Computed values

When the calcium palladium antimonide Ca2PdSb2 (C2/m, No. 12) is calculated with r2SCAN+rVV10, the mean atoms-in-molecules (AIM) basin volume for Ca is 14.9 Å³, the mean atoms-in-molecules (AIM) basin volume for Pd is 24.9 Å³ and the mean atoms-in-molecules (AIM) basin volume for Sb is 36.3 Å³.
We ran r2SCAN meta-GGA on P1 S2 Sc4 (Cmcm, No. 63) and found that its mean atoms-in-molecules (AIM) basin volume for Sc is 12.7 Å³, its mean atoms-in-molecules (AIM) basin volume for P is 30.5 Å³ and its mean atoms-in-molecules (AIM) basin volume for S is 24.8 Å³.
We ran r2SCAN meta-GGA on the cesium zinc hydride Cs2ZnH4 (Pnma, No. 62) and found that its mean atoms-in-molecules (AIM) basin volume for Cs is 38.9 Å³, its mean atoms-in-molecules (AIM) basin volume for Zn is 16.8 Å³ and its mean atoms-in-molecules (AIM) basin volume for H is 13.7 Å³.
We ran r2SCAN meta-GGA on V3CrFe2 intermetallic (Cmmm, No. 65) and found that its mean atoms-in-molecules (AIM) basin volume for V is 11.0 Å³, its mean atoms-in-molecules (AIM) basin volume for Cr is 13.8 Å³ and its mean atoms-in-molecules (AIM) basin volume for Fe is 14.9 Å³.